First-principles data

1. ScPt2Pb [Fm-3m]: SevenNet-l3i5 (machine-learned potential) lowest optical-branch frequency at the BZ center (negative for an imaginary mode) 41.95 1/cm
2. Ag3Al [Pm-3m], on the lattice of Ag3In: GGA-PBEsol electron-phonon coupling constant λ 0.508, electron mean free path (EMFP) at room temperature 10.59 nm
3. YGeNO2 [Imma]: LDA (remark: doubtful: it includes the strain energy of another functional's geometry) formation enthalpy -2.17 eV atom⁻¹
4. AgInZrSe3 [P21/m]: HSE calculated E_gap 1.05 eV
5. chalcopyrite CuBSe2 [I-42d], -3% uniaxial strain along [001]: CAM-B3LYP atomic volume 17.0 Å³/atom
6. Cs4Ca2TeS3 [Cm]: HSE12 atomic volume 41.3 Å³/atom
7. PtAuAgIn [P42/mmc]: GGA-PBEsol electronic density of states near the Fermi level (within about 0.2 eV) 0.355 states/eV per atom
8. δ′-Ti2N, +2% biaxial strain in the (001) plane, other dimensions held: GGA-PBEsol (remark: without LO-TO splitting) highest phonon wavenumber at q = 0 (without LO–TO splitting) 644 1/cm
9. Sc2Mn3Ir [R-3m]: mBEEF (remark: doubtful: it includes the strain energy of another functional's geometry) formation enthalpy -0.22 eV atom⁻¹
10. MoIr2Cu [I4/mmm]: r²SCAN atomic volume 13.9 Å³/atom
11. Lu2C3N6 [R32]: PET-MAD-S 1.6 (machine-learned potential) formation enthalpy -0.90 eV atom⁻¹
12. KIrS2 [R3m]: r²SCAN harmonic mean of the directional hole effective masses 0.997 m_e